First-principles data

Within LAK on r2SCAN geometries, N-doped 4H-SiC (P6₃mc, 1.0×10²¹ cm⁻³, 2.08% of Si sites substituted) (periodic array of neutral dopants, site beside 4 C (hexagonal), at the undoped r2SCAN lattice, site symmetry 3m, no spin-orbit coupling) (remark: not checked against measurements; another form is close in energy, and other methods may prefer it) is found to have a computed mean energy of the second-lowest minority-spin impurity band in the gap (above the valence band edge) of 2.45 eV, a computed bottom of the second-lowest minority-spin impurity band in the gap (above the valence band edge) of 2.42 eV, a computed top of the second-lowest minority-spin impurity band in the gap (above the valence band edge) of 2.49 eV, a filling of the second-lowest minority-spin impurity band in the gap of 0.0 %, a share on N of the second-lowest minority-spin impurity band in the gap of 28 % and a weight of the second-lowest minority-spin in-gap impurity band on the atoms neighboring N of 34 %.

Within HSE06 on r2SCAN geometries, Ga-doped 4H-SiC (P6₃mc, 1.3×10²¹ cm⁻³, 2.78% of C sites substituted) (periodic array of neutral dopants, site beside 4 Si (hexagonal), at the undoped r2SCAN lattice, site symmetry 3m, no spin-orbit coupling) (remark: not checked against measurements; another form is close in energy, and other methods may prefer it; the valence band edge is ill-defined) is found to have a computed mean energy of the second-lowest minority-spin impurity band in the gap (above the valence band edge) of 1.12 eV, a computed bottom of the second-lowest minority-spin impurity band in the gap (above the valence band edge) of 0.80 eV, a computed top of the second-lowest minority-spin impurity band in the gap (above the valence band edge) of 2.06 eV, a filling of the second-lowest minority-spin impurity band in the gap of 75 %, a share on Ga of the second-lowest minority-spin impurity band in the gap of 32 % and a weight of the second-lowest minority-spin in-gap impurity band on the atoms neighboring Ga of 27 %.

Within LAK on r2SCAN geometries, N-doped 4H-SiC (P6₃mc, 3.0×10²¹ cm⁻³, 6.25% of Si sites substituted) (periodic array of neutral dopants, site beside 4 C (quasi-cubic), at the undoped r2SCAN lattice, site symmetry m, no spin-orbit coupling) (remark: not checked against measurements; another form is close in energy, and other methods may prefer it; the valence band edge is ill-defined) is found to have a computed mean energy of the second-lowest minority-spin impurity band in the gap (above the valence band edge) of 1.89 eV, a computed bottom of the second-lowest minority-spin impurity band in the gap (above the valence band edge) of 1.40 eV, a computed top of the second-lowest minority-spin impurity band in the gap (above the valence band edge) of 2.31 eV, a filling of the second-lowest minority-spin impurity band in the gap of 0.0 %, a share on N of the second-lowest minority-spin impurity band in the gap of 40 % and a weight of the second-lowest minority-spin in-gap impurity band on the atoms neighboring N of 31 %.

Within TASK on r2SCAN geometries, GaN (P63mc) with Si on 6.25% of the N sites (2.7×10²¹ cm⁻³) (periodic array of neutral dopants, at the undoped r2SCAN lattice, no spin-orbit coupling) (remark: not checked against measurements; the valence band edge is ill-defined) is found to have a computed mean energy of the second-lowest minority-spin impurity band in the gap (above the valence band edge) of 1.00 eV, a computed bottom of the second-lowest minority-spin impurity band in the gap (above the valence band edge) of 0.74 eV, a computed top of the second-lowest minority-spin impurity band in the gap (above the valence band edge) of 2.21 eV, a filling of the second-lowest minority-spin impurity band in the gap of 83 %, a share on Si of the second-lowest minority-spin impurity band in the gap of 24 % and a weight of the second-lowest minority-spin in-gap impurity band on the atoms neighboring Si of 30 %.